Computed values

formula & space group & functional & energy of formation [eV/atom] \\
\hline
Co4Fe3Ge & P4/nmm, no. 129 & r2SCAN & -0.21 \\